First-principles data

Within r²SCAN+rVV10, the etch step (*O)3Si(CH3) + HF(g) → (*O)2SiF(CH3) + *OH (HF breaking the Si-O back bond) on amorphous SiO2 with a surface Si-CH3 density of 4.1 nm⁻² (surface Si with pre-reaction bonds to O of 1.61, 1.64 and 1.66 Å and to C of 1.84 Å, of which the 1.66 Å one breaks, lateral cell area 1.45 nm²) (remark: one patch of a glass that a learned potential made; one site of one small amorphous model) is found to have a slab HOMO energy vs. vacuum before the reaction step of -7.25 eV, an energy of the lowest unoccupied state of the initial slab, referenced to vacuum of -1.11 eV and an out-of-plane dipole change per cell at the transition state (relative to the surface before reaction, positive outwards) of -0.22 e Å.

initially clean Si(100)-p(2×2) with buckled dimers after adsorption of 3.4 HBr molecules per nm² (1.18 nm² slab cell) was studied in HSE06//r²SCAN+rVV10 (remark: r2SCAN+rVV10 missed its lab check on level shifts), where its highest occupied state of the slab relative to the vacuum level equals -6.14 eV and its E_CBM − E_vac of the slab equals -4.31 eV.